According to HSE06 on r2SCAN geometries, a Ga atom (bonded to 4 O; 3.34 Å from the defect) at an O vacancy holding one H (charge -1; as H on metal; the missing O was bonded to 1 In and 3 Zn; nearest metals In at 1.6 Å, Zn at 2.0 Å, Zn at 2.0 Å, Zn at 2.2 Å and Zn at 3.1 Å) in amorphous In-Ga-Zn oxide (In:Ga:Zn = 2:1:3) (remark: such values missed their lab check; a learned potential made the glass; it may ionize in a larger cell; metals trap two of the electrons, and in HSE06 such forms are almost never as stable as charge +1) has a C_Q(⁷¹Ga) of 12.4 MHz.
According to r2SCAN, an SnS-type monolayer of SnGeS2 (Ge and S above, Sn and S below) (polar distortion turned 90° onto the zigzag axis, polar-phase cell) (remark: not checked against measurements) has an energy difference ΔE relative to the polar phase of 613.82 meV per 4-atom cell.
At the r2SCAN+rVV10 level, the band of the torsion of OH bonded to Si (mixed with the bend of OH bonded to Hf and Zr; one mode per cell) at the reacting site after the step Zr-O-H* + HfCl4 → Zr-O-HfCl3* + HCl (earlier: ZrCl4 binds at O-H and loses Cl as HCl, then H2O replaces the grafted group's Cl with OH, releasing HCl (three times)) on OH-terminated α-cristobalite SiO2(101) with 4.9 single Si-OH groups per nm² (cell area 1.6 nm²) (remark: such values missed their lab check in r2SCAN+rVV10; the product may have lower forms; less sure, as it couples to atoms that were held) shows a vibrational frequency in the harmonic approximation of 504 1/cm.
At the ωB97M-V//ωB97X-D3(BJ) level, gaseous AsH(NEtMe)2 (name: bis(ethylmethylamino)arsine) shows an energy change of the cation on relaxation from the neutral geometry of -0.48 eV.
At the r2SCAN+rVV10 level, reconstructed hydroxylated tetragonal SrTiO3(001) with SrO termination, μ2-OH bridging two Sr plus lattice OH, after substitution of 1.7 OH/nm² by F (1.21 nm² surface cell) shows a ΔE_vac vs. the unmodified surface (referenced to the potential deep in the slab) of 0.56 eV.
According to LAK with a full core hole on r2SCAN geometries, an O atom (neighbours Zn at 1.94 Å (which has 4 O), Zn at 2.02 Å (4 O), Zn at 2.10 Å (4 O), In at 2.11 Å (5 O)) in a-In-Zn-O (cation ratio In:Zn = 1:5) (defect-free, melt-quenched sample 3, broadened by 1 eV, energy scale aligned to the experimental peak of ZnO) (remark: not checked against measurements; a learned potential made the glass) has an oxygen K-edge photoabsorption cross section at peak 1 of 4 of 0.69 Mb, a σ_peak (O K-edge, 2nd of 4 peaks) of 0.75 Mb, an O K-edge NEXAFS cross section at the 3rd of 4 maxima of 0.89 Mb and a cross section at the 4th of 4 maxima in the O K-edge XANES of 0.91 Mb.
According to ωB97X-D3(BJ), the product complex of the gas-phase protolysis Ti(N(CH3)2)2Cl2 + N2H4 → Ti(N(CH3)2)(NH2NH)Cl2 + HN(CH3)2 (2S+1 = 1) has a distance between the H and N atoms that become bonded in the reaction of 1.02 Å and a Mayer bond order of the new H–N bond made by the reaction of 0.93.
According to G0W0@r2SCAN + r2SCAN relaxation energies, S on N's site in Si2CN4 in Aea2 (on the 8b site with 1 C neighbours at a mean 1.21 Å) (remark: the host's gap may be too narrow; not converged with the cell's size; not checked against measurements) has a transition level ε(0/-) measured from the VBM of 3.71 eV.
At the PBEsol level, a single Ag adatom on Ta(110) under 3% of biaxial compression (remark: the same calculation in r2SCAN+rVV10 missed its lab check on metal adatoms) shows an adatom adsorption energy, E_ads = E(slab+atom) − E(slab) − E(atom) of -3.386 eV.
At the RPBE//rev-vdW-DF2 level, the elementary step CH3CH2CH3* → CH3CHCH3* + H* on the Al/Cu-terminated θ-CuAl2(101) surface (remark: the reactant is unbound in this method, so this means little) shows a barrier height from the adsorbed reactant to the transition state of 1.76 eV.
At the binary-encounter-Bethe (BEB) theory on G0W0 levels//ωB97X-D3(BJ) level, gaseous TeH(tBu) (name: (tert-butyl)hydridotellurium) (remark: not checked against measurements) shows an electron-impact ionisation rate coefficient for Maxwellian electrons at kT = 2 eV of 1e-15 m³/s, an electron-impact ionisation rate coefficient for Maxwellian electrons at kT = 3 eV of 6.1e-15 m³/s, an electron-impact ionisation rate coefficient for Maxwellian electrons at kT = 5 eV of 3.2e-14 m³/s and an electron-impact ionisation rate coefficient for Maxwellian electrons at kT = 10 eV of 1.4e-13 m³/s.
According to rev-vdW-DF2, an ordered monolayer of the thiol C10H5F17S (R-SH → RS* + H*, R = 1H,1H,2H,2H-perfluorodecyl, H* on a surface anion) on bare (1-102)-oriented α-Al2O3 substrate (Γ = 2.05 molecules nm⁻², 1/cell) (remark: not checked against measurements) has a per-molecule reaction energy ΔEr (from the uncoated surface and gaseous reactant, ΔEr < 0 favorable) of -2.25 eV and an area-normalized reaction energy with respect to the uncoated substrate and the vapor (negative values favorable) of -4.6 eV/nm².
At the HSE06 level, an O vacancy with added N near the interface of amorphous Al2O3 on amorphous InGaZnO4 (5.1 Å into the amorphous Al2O3 from interface 2) (remark: one site in one model; the defect moves or rebonds away from this site; a nearby site is lower; a lower state of another sort isn't counted; includes a wider rearrangement of the stack; an unsure charge correction; this method missed its lab check) shows a (+5/+4) charge transition level above the VBM of amorphous InGaZnO4 of 1.36 eV and a (+4/0) charge transition level above the VBM of amorphous InGaZnO4 of 2.31 eV.
At the LAK with a full core hole on r2SCAN geometries level, an O atom (neighbours In at 2.11 Å (which has 5 O), In at 2.15 Å (6 O), In at 2.23 Å (4 O), In at 2.38 Å (6 O); 1.89 Å from the defect) at an O vacancy (charge 0; the missing O was bonded to 3 In; nearest metals In at 2.1 Å, In at 2.2 Å, In at 2.8 Å, In at 3.6 Å and In at 3.6 Å) in amorphous InGaZnO_x (In/Ga/Zn molar ratio 10/1/1) (remark: such values missed their lab check; a learned potential made the glass; it may ionize in a larger cell; includes a lasting rearrangement of the glass) shows a change in oxygen K-edge X-ray absorption onset energy from that of the same atom without the defect of -0.52 eV and a centre-of-gravity shift of the O K-edge absorption spectrum with respect to the same atom in the defect-free cell of -0.04 eV.
At the r2SCAN+rVV10 level, the reaction Si-O + CH3OH → Si-OCH3 + H-O of one molecule with one Si-O bond in amorphous Si28B6P4O75 (BPSG, 3 B : 2 P : 14 Si) (at one 1.63 Å bond picked for a low transition state, with the attacked Si bonded to 4 O, and the leaving O to 1 P and 1 Si at an angle of 151° to the bond, with the molecule beside it, before it reacts) (remark: the glass is a bond-switching model) shows a distance between the attacked Si and the leaving O of 1.64 Å, a distance from the molecule-derived O to the attacked Si site of 4.10 Å, an O(molecule)–H(transferred) distance of 0.98 Å and a distance between the leaving-group oxygen and the transferring hydrogen of 4.45 Å.
According to optB88-vdW on rev-vdW-DF2 geometries, an ordered monolayer of the carboxylic acid C7HF5O2 (R-COOH → RCOO* + ½ H2, R = pentafluorophenyl) on bare NiAl(110) surface (Γ = 3.46 molecules nm⁻², 2/cell) (remark: not checked against measurements; noisy by about 0.05 eV) has a bare-substrate work function of 4.89 eV.
At the HSE06 level, Co(B) in cubic BN in F-43m (charge -1, spin 3/2, about Td symmetry, nucleus: N with 3 B at 1.50 Å and 1 Co at 1.82 Å, 1.82 Å from the atom with the most spin, mean of 4 alike) shows a net p-electron spin within the atom's projector augmented-wave sphere of 0.051 electrons.
According to r2SCAN ΔSCF on r2SCAN+rVV10 geometries, a surface Ga atom (bonded to 3 As, and to O of the adsorbate; 0.5 Å below the adsorbate-free surface's top heavy atom; one of 2 alike) beside intact adsorbed O2 on bare GaAs(110) surface (adsorbed at a surface density of 0.74 × 10¹⁴ per cm²) (remark: its lab check passed, but had no case like this; a bond of the surface opens) has a XPS chemical shift of Ga 2p3/2 from the substrate component of 0.26 eV, an initial-state component of the Ga 2p3/2 binding energy shift with respect to the substrate line of -0.12 eV and a final-state (screening) contribution to the Ga 2p3/2 binding energy shift from the substrate line of 0.38 eV.
At the r2SCAN level, single-layer AgScP2Se6 with the CuInP2S6 structure (with the ferroelectric distortion removed, cell fully relaxed) (remark: not checked against measurements; it has no polar well) shows an energy difference ΔE vs. the polar structure of -0.03 meV per 10-atom cell.
At the LDA level, the polar Pca2₁ phase of Hf0.5Zr0.5O2 with 3.12 cat.% Sr and compensating vacancies on 1.56% of O sites ((111)-oriented film at 0% epitaxial strain, biaxial, one Zr16Hf15SrO63 special quasirandom structure, uniform switching through the Pbcm phase, oxygen ions passing through the cation planes) (remark: the same calculation in r2SCAN+rVV10 missed its lab check; real films switch at far lower fields) shows an intrinsic coercive field from the maximum slope of the switching path, forward of 19.3 MV/cm and an Ec,int from the path's maximum slope, backward direction of 17.6 MV/cm.
At the harmonic transition-state theory on r2SCAN+rVV10//rev-vdW-DF2 level, Si3H8* + F* → SiH3SiH2SiH2* + HF* on Si-terminated tetragonal MoSi2(112) at a precoverage of 14.5 F/nm² (surface cell area 1.24 nm²) (remark: the same calculation in rev-vdW-DF2 missed its lab check on clean surfaces' barriers; the surface itself rearranges; an adsorbed state may be short-lived; the layer rearranges into a higher form than its reference, and a lower one may exist; the layer has a lower arrangement that the search missed; the barrier may be far too high, as the path may not begin at the reactant's lowest pose; may include a further rebuilding of the surface) shows a log10 of the backward rate constant in site⁻¹ s⁻¹ at 300 °C and unit coverages of -8.2.
At the r2SCAN+rVV10 level, rocksalt-structured GaN with 4.17% of its cation sites taken by Be and 4.17% by Zr (cell and ions relaxed to zero stress, single Ga44Be2Zr2N48 SQS cell) shows a V/N_cation of 18.94 Å^3.
According to RPBE on r2SCAN geometries, Os(N) in orthorhombic MoN in Pnma (Δμi ≤ 0 and vacancy E_f ≥ 0 as the only bounds on the rich limits, no limits from other compounds) (remark: not checked against measurements; the perfect host can distort, which makes this less sure) has an Os impurity formation energy in the Mo-rich limit, referenced to bulk Os of 6.61 eV and an Os impurity formation energy in the N-rich limit, referenced to bulk Os of 7.05 eV.
According to HSE06-D3(BJ)//r2SCAN+rVV10 with a ωB97M-V cluster correction, the etch step (*C)3Si• + BCl3(g) → (*C)3SiCl + BCl2(g) (the dangling bond taking Cl from BCl3) on 4H-SiC(0001), with one H on each top Si atom (0.98 nm² cell) (remark: r2SCAN+rVV10 missed its lab check on barriers; on the hexagonally stacked one of this polytype's two terraces; semilocal DFT tends to lower or remove radicals' barriers) has an activation energy from the adsorbed state of 0.71 eV, a saddle-point energy relative to the separated-reactant asymptote of 0.34 eV, an energy barrier for the back reaction from the adsorbed product complex of 0.55 eV and an overall energy barrier (largest increase from any state to a subsequent one, including desorption) of 0.71 eV.
According to PBEsol, tetragonal (P42/nmc) Hf0.5Zr0.5O2 with Sr on 3.12% of the cation sites and W on 3.12% of the cation sites (stress-free, one quasi-random Hf15Zr15SrWO64 cell) (remark: not checked against measurements) has a shortest pseudocubic lattice parameter of 5.071 Å, an intermediate axis length of the pseudocubic unit cell of 5.086 Å and a longest pseudocubic lattice constant of 5.189 Å.
At the LAK on r2SCAN geometries level, an O atom (bonded to 1 Ga and 3 Zn at 1.89 to 2.10 Å) in amorphous Ga-Zn oxide (Ga:Zn = 1:1) (defect-free, quenched sample 6) (remark: such values missed their lab check; a learned potential made the glass; the sign means little, as η is near 1) shows a ¹⁷O NMR quadrupolar coupling parameter C_Q of -3.29 MHz.
At the r2SCAN+rVV10 on rescaled rev-vdW-DF2 geometries level, substitutional Ga on the Ta site 3.7 Å below the N-terminated ε-TaN(10-11) surface (remark: the same calculation in rev-vdW-DF2 missed its lab check on pure metals) shows a ΔE for host + GaH3(g) → host with Ga in place of one Ta + 3/2 H2(g) + Ta(s) of 2.88 eV.
According to r2SCAN, 2D TaOF2 (monolayer, NbOI2 prototype) (optimized after seeding polar displacements) (remark: the same calculation in r2SCAN+rVV10 missed its lab check; it has no polar well) has a metal off-centring along the M–O chain axis of 0.000 Å.
According to BEEF-vdW on rev-vdW-DF2 geometries, an ordered monolayer of the carboxylic acid C12H24O2 (R-COOH → RCOO* + ½ H2, R = undecyl) on bare Al(111) substrate (Γ = 4.84 molecules nm⁻², 1/cell) (remark: not checked against measurements; a thicker slab binds a little more weakly) has a per-molecule reaction energy ΔEr (from the uncoated surface and gaseous reactant, ΔEr < 0 favorable) of -2.28 eV.
According to r2SCAN ΔSCF on r2SCAN+rVV10 geometries, a C atom (in C2H6N; bonded to 3 H and N; C-N 1.45 Å; one of 2 alike) of reacted Sn(NMe2)4 (split into C4H12N2Sn (on Al and N), C2H6N (on Al and N) and C2H6N (on Al)) on bare AlN(10-10) surface (adsorbed at a surface density of 0.59 × 10¹⁴ per cm²) (remark: its lab check passed, but had no case like this; other products may be lower) has a C 1s binding energy (referenced to the vacuum level of the adsorbate-free surface, calibrated to one measured line) of 290.58 eV.
According to binary-encounter-Bethe (BEB) theory on G0W0 levels//ωB97X-D3(BJ), gaseous FeS2 (name: iron disulfide) (remark: not checked against measurements; a ground state's spin is unsure; spin-contaminated) has an electron-impact total ionization cross section (TICS) at 70 eV of 11.3 Å², an electron-impact total ionization cross section (TICS) at 100 eV of 10.8 Å², an electron-impact total ionization cross section (TICS) at 200 eV of 8.55 Å², an electron-impact total ionization cross section (TICS) at 500 eV of 5.11 Å² and an electron-impact total ionization cross section (TICS) at 1000 eV of 3.14 Å².
According to r2SCAN, P segregated to the coincidence interface between Ru(0001) and N-terminated TaN(0001) in the WC structure (interfacial solute density of one atom per 1.01 nm², 16:13 surface cells in coincidence at 13.9°, TaN side strained by 2.2% and 2.2%) (remark: this method missed its lab check; an idealized interface, with no sites tried inside the TaN; the fracture surfaces are metastable) has a change in ideal work of separation per segregant atom, Rice-Wang thermodynamic model, segregant on the TaN fracture surface (negative if embrittling) of -0.58 eV and a change in ideal work of separation per unit area on solute segregation, solute remaining on the TaN surface of -0.09 J/m^2.